First-principles data

formula & symmetry & case & expt. & method & remark & γ$_{surf}$ [J m-2] \\
\hline
Zn$_{3}$MgO$_{4}$ & P3m1, No. 156 & (11$\bar{2}$0) facet, 4.9 Å film & - & PBEsol+D3(BJ) & doubtful: it includes the strain energy of another functional's geometry & 1.64 \\
HfSnGe$_{2}$ & R3m, No. 160 & (11$\bar{2}$0) facet, 13.0 Å film & - & DFT (PBE) & doubtful: the cells may differ in a second way, such as a distortion that only some of them made, so their differences needn't come from the stated change & -0.60 \\
Pt & Fm-3m & (001) surface, 17.6 Å film & Pt (Fm-3m): mean surface energy = 2.28 J/m² (polycrystal) & PET-OMAD-S (machine-learned potential) & - & 2.06 \\
MoW & Cmmm, No. 65 & (010) facet, 4.4 Å film & - & RPBE & doubtful: it includes the strain energy of another functional's geometry & 2.74 \\
CuTi & P4/mmm, No. 123 & (110) facet, 9.3 Å film & - & DFT-LDA & - & 2.10 \\
Ga2AlAs2Sb & P3m1 & (11-20) surface, 4.2 Å film & - & PBE+D3(BJ) & doubtful: it includes the strain energy of another functional's geometry & 0.63 \\
InAl6 & C2/m & (100) surface, 4.7 Å film & - & DFT (PBEsol) & - & 0.93 \\
Ag$_{2}$Mo$_{3}$ & C2/m, No. 12 & (100) facet, 20.4 Å film & - & DFT-LDA & doubtful: it includes the strain energy of another functional's geometry & 2.74 \\
rocksalt ZrN & - & (001) facet, 11.4 Å film & - & DFT (PBEsol) & - & 1.61 \\
BiYNa & I4/mmm, No. 139 & (100) facet, 4.5 Å film & - & WC & doubtful: it includes the strain energy of another functional's geometry & 0.83 \\
eta-Ni$_{3}$Ti & P6$_{3}$/mmc, No. 194 & (0001) facet, 6.2 Å film & - & PET-OMat-S (machine-learned potential) & - & 2.10 \\
α-ZrSi & - & (100) facet, 6.9 Å film & - & DFT-LDA & doubtful: it includes the strain energy of another functional's geometry & 2.65 \\
Co$_{3}$Fe$_{2}$ & I4/mmm, No. 139 & (001) facet, 14.2 Å film & - & DFT (PBE) & - & 2.34 \\
Mo$_{3}$W & C2/m, No. 12 & (100) facet, 13.3 Å film & - & MACE-MPA-0 (machine-learned potential) & - & 2.91 \\
Pd$_{2}$LaGe$_{2}$ & I4/mmm, No. 139 & (100) facet, 4.4 Å film & - & PET-MAD-S 1.6 (machine-learned potential) & - & 1.17 \\
B2 AuMg & Pm$\bar{3}$m, No. 221 & (110) facet, 11.5 Å film & - & DFT-LDA & - & 1.29 \\
NbTi & Cmmm & (100) surface, 8.1 Å film & - & DFT (PBE) & doubtful: it includes the strain energy of another functional's geometry & 1.90 \\
Pb3S2Se & P-3m1 & (11-20) surface, 6.3 Å film & - & DFT (PBE) & - & 0.55 \\
AlInS$_{3}$ & R3c, No. 161 & (11$\bar{2}$0) facet, 12.7 Å film & - & PET-OMat-S (machine-learned potential) & - & 0.35 \\
WTi & Cmmm, No. 65 & (100) facet, 11.0 Å film & - & SevenNet-l3i5 (machine-learned potential) & - & 2.75 \\
wurtzite CdTe & P6$_{3}$mc, No. 186 & (10$\bar{1}$0) facet, 11.9 Å film & - & PET-OMat-S (machine-learned potential) & - & 0.17 \\
ReTe2 & Pa-3 & (110) surface, 9.2 Å film & - & DFT (PBE) & doubtful: it includes the strain energy of another functional's geometry & 0.74 \\
Sn$_{2}$Ni$_{3}$Sb$_{2}$ & C2/m, No. 12 & (001) facet, 10.2 Å film & - & DFT-LDA & - & 0.94 \\
Pt2Mo-type Ni$_{2}$V & - & (010) facet, 8.9 Å film & - & DFT (PBE) & - & 2.84 \\